Calculated properties

[DFT-HSE06] Nb1 Pd6 Zn1 [P4/mmm, no. 123], neutral antisite Nb on the Zn sublattice (Nb_Zn), 32 atoms/cell: mean density of states in a window of roughly ±0.4 eV centred on EF = 0.231 states/eV per atom
[DFT-PBEsol] La7 Ni16 [Fmm2, no. 42], substitutional Co impurity at the Ni site (Co_Ni) (6-fold site), 1 of 32 replaced: mean density of states in a window of roughly ±0.4 eV centred on EF = 0.677 states/eV per atom
[HISS] Ca1 P4 Ru6 [P-6m2, no. 187], substitutional O impurity at the P site (O_P) (9-fold site), 1 of 12 replaced: mean density of states in a window of roughly ±0.4 eV centred on EF = 0.349 states/eV per atom
[r2SCAN+rVV10+SOC] Y3Ta6ON11 [Amm2], close pair: mean density of states in a window of roughly ±0.4 eV centred on EF = 0.180 states/eV per atom
[DFT-r2SCAN] Al2 Sn1 Zn3 Zr2 [F222, no. 22]: mean density of states in a window of roughly ±0.4 eV centred on EF = 0.241 states/eV per atom
[HSE12] Mo2 Nb3 [I4/mmm, no. 139]: mean density of states in a window of roughly ±0.4 eV centred on EF = 0.673 states/eV per atom
[HSE06+D3(BJ)] TaWS2Te2 [P-6m2]: mean density of states in a window of roughly ±0.4 eV centred on EF = 0.533 states/eV per atom
[r2SCAN+rVV10] ordered In0.6Al0.4As [C2/m, no. 12], neutral vacant In site (Va_In) (site 2 of 2), 30 atoms/cell: mean density of states in a window of roughly ±0.4 eV centred on EF = 0.468 states/eV per atom
[r2SCAN+rVV10] Fe5 Mn1 Ni1 [R3m, no. 160], substitutional Co impurity at the Fe site (Co_Fe) (site 4 of 5), Co doping level: 20%: mean density of states in a window of roughly ±0.4 eV centred on EF = 0.798 states/eV per atom, spin polarisation in the vicinity of the Fermi level = -60.23 %, net μ_spin per cell = 17.21 μ_B, maximum site-projected spin moment = 3.375 μ_B
[DFT-PBEsol] Ta2WMo [F-43m], neutral Mo vacancy, 32-atom cell: mean density of states in a window of roughly ±0.4 eV centred on EF = 0.793 states/eV per atom
[GAM] C1 N5 Nb1 Ti5 [P3m1, no. 156]: mean density of states in a window of roughly ±0.4 eV centred on EF = 0.403 states/eV per atom
[DFT-HSE06] Mg1 Ti5 [P-6m2, no. 187], neutral vacant Ti site (Va_Ti) (site 3 of 3), 24 atoms/cell: mean density of states in a window of roughly ±0.4 eV centred on EF = 0.712 states/eV per atom